First-principles data

Ti2ZnN MAX phase, Mo dopant on a Ti site (Mo_Ti), 1 in 16 / SevenNet-0 (machine-learned potential) / ΔE_sub: 1.62 eV
NaGaGeO4 (I-4), neutral F interstitial (F_i), 35-atom cell / HSE / calculated widest band gap in the vicinity of the Fermi level: 3.014 eV / calculated electronic gap between occupied and empty levels: 3.014 eV / net spin magnetisation per cell: 1 Bohr magnetons / maximum spin magnetic moment on a single atom: 0.681 Bohr magnetons
W2S3Te (P2/m), sheet, 1 layer / LDA / conduction-band effective mass: 0.45 m₀
dihafnium sulfide (Hf2S) (P6_3/mmc), (11-20)-oriented surface, 5.0 Å film / HSE / density of states within about 0.2 eV of the Fermi energy: 0.601 states/eV per atom
Na3SbCo2O6 (C2/m), (010) surface, 9.1 Å film / HISS / magnetization M: 0.50 μB/atom
Sn3PtS5Te3 (Cm) / HSE06+D3(BJ) / density of states within about 0.4 eV of the Fermi energy: 0.105 states/eV per atom
VSbO5 (C2/c), Bi dopant on a Sb site (Bi_Sb), 1 in 4 / LDA / calculated widest band gap in the vicinity of the Fermi level: 1.355 eV / calculated electronic gap between occupied and empty levels: 1.355 eV
HgZnS2 (010) surface (Cm), 7.9 Å film / r²SCAN / calculated bandgap: 1.71 eV
BaIn2Te4 (I422) / PET-MAD-S 1.6 (machine-learned potential) / cell volume per atom: 38.2 A^3/atom
ZnInAlTe4 (I-4), Zr substituting for In, 1 in 5 / r²SCAN / net spin magnetisation per cell: 1 Bohr magnetons / maximum spin magnetic moment on a single atom: 0.631 Bohr magnetons
Ti10Si7 (P-31m) / r2SCAN-L / density of states within about 0.4 eV of the Fermi energy: 0.724 states/eV per atom
VCr (010) surface (Cmmm), 8.3 Å film / LDA (VWN) / density of states within about 0.2 eV of the Fermi energy: 0.996 states/eV per atom
Y3Mn2Ge7 (P2/m), neutral Ge vacancy (site 3 of 4), 24-atom cell / AM05 / density of states within about 0.4 eV of the Fermi energy: 0.650 states/eV per atom / spin polarization ratio near the Fermi energy: -6.67 % / net spin magnetisation per cell: 2.033 Bohr magnetons / maximum spin magnetic moment on a single atom: 1.489 Bohr magnetons
In2AlN2As (Imm2), (100) surface, 3.7 Å film / rev-vdW-DF2 / IP: 5.48 eV
MoCu3Te4 (P-43m), neutral interstitial Cu (Cu_i), 32-atom cell / r²SCAN / density of states within about 0.4 eV of the Fermi energy: 0.706 states/eV per atom
Cu12AlAg3 (Immm) / r²SCAN / E_f: 0.02 eV per atom
Ba2SrCl6 (Immm) / r2SCAN+SOC / cell volume per atom: 31.5 A^3/atom
Ag9In2Ga (P4/mmm) / r²SCAN / density of states within about 0.4 eV of the Fermi energy: 0.312 states/eV per atom
Sc2V3O8 (100) surface (C2/m), 14.9 Å film / HSE (remark: doubtful: it includes the strain energy of another functional's geometry) / surface energy σ: 1.69 J m-2
HfMoSn2Se8 (C2/m) / rVV10 (remark: not the ground state) / E_f: -0.51 eV per atom
Hf3Mn2Ir (P4/mmm) / LDA (VWN) / density of states within about 0.4 eV of the Fermi energy: 0.869 states/eV per atom / spin polarization ratio near the Fermi energy: -16.32 % / maximum spin magnetic moment on a single atom: 0.265 Bohr magnetons
MgTi2Mo (P4/mmm) / PET-OMAD-S (machine-learned potential) / lowest optical phonon frequency at Γ (imaginary shown as negative): 137.0 cm^-1
monoclinic Cu2SiS3 (Cc), vanadium dopant on a Si site, 12.5% V / GGA-PBEsol / net spin magnetisation per cell: 1 Bohr magnetons / maximum spin magnetic moment on a single atom: 0.957 Bohr magnetons
Hf3Pd5 (110) surface (P4/mmm), 4.8 Å film / HSE (remark: doubtful: it includes the strain energy of another functional's geometry) / surface energy σ: 1.61 J m-2